Computed values

crystal	symmetry	case	theory	remark	result
zinc-blende SiC	-	W at the C position (WC), charge state +4, off-site W (interstitial–vacancy-like), free-carrier scattering neglected, defect concentration 1×10²⁰ cm⁻³	r²SCAN + T-matrix and Boltzmann transport	this method missed its lab check on dopants that give free carriers; the defect's scattering is probably a little low	⟨τ_ph-def⁻¹⟩ at 2 THz (IFC perturbation only) 1.4 ns⁻¹; ⟨τ_ph-def⁻¹⟩ at 3 THz (IFC perturbation only) 11 ns⁻¹; ⟨τ_ph-def⁻¹⟩ at 4 THz (IFC perturbation only) 110 ns⁻¹; ⟨τ_ph-def⁻¹⟩ at 6 THz (IFC perturbation only) 220 ns⁻¹; ⟨τ_ph-def⁻¹⟩ at 8 THz (IFC perturbation only) 200 ns⁻¹; ⟨τ_ph-def⁻¹⟩ at 12 THz (IFC perturbation only) 240 ns⁻¹
cubic diamond (C)	-	substitutional vanadium dopant, neutral charge state, 1 unpaired electron, defect concentration 1 × 10²⁰ cm⁻³	r²SCAN + T-matrix and Boltzmann transport	this method missed its lab check; leaves out scattering by the defect's spin or reorientation; rough, as its electronic state depends on the k-points	⟨τ_ph-def⁻¹⟩ at 4 THz (IFC perturbation only) 1.4 ns⁻¹; ⟨τ_ph-def⁻¹⟩ at 6 THz (IFC perturbation only) 10 ns⁻¹; ⟨τ_ph-def⁻¹⟩ at 8 THz (IFC perturbation only) 76 ns⁻¹; ⟨τ_ph-def⁻¹⟩ at 12 THz (IFC perturbation only) 210 ns⁻¹; ⟨τ_ph-def⁻¹⟩ at 16 THz (IFC perturbation only) 200 ns⁻¹; ⟨τ_ph-def⁻¹⟩ at 24 THz (IFC perturbation only) 120 ns⁻¹
wurtzite AlN	P63mc	Fe on Al's site, neutral, 5 unpaired electrons, 1e20 defects/cm³	r²SCAN + T-matrix and Boltzmann transport	this method missed its lab check; leaves out scattering by the defect's spin or reorientation	⟨τ_ph-def⁻¹⟩ at 2 THz (IFC perturbation only) 0.069 ns⁻¹; ⟨τ_ph-def⁻¹⟩ at 3 THz (IFC perturbation only) 0.33 ns⁻¹; ⟨τ_ph-def⁻¹⟩ at 4 THz (IFC perturbation only) 0.99 ns⁻¹; ⟨τ_ph-def⁻¹⟩ at 6 THz (IFC perturbation only) 5.9 ns⁻¹; ⟨τ_ph-def⁻¹⟩ at 8 THz (IFC perturbation only) 27 ns⁻¹; ⟨τ_ph-def⁻¹⟩ at 12 THz (IFC perturbation only) 20 ns⁻¹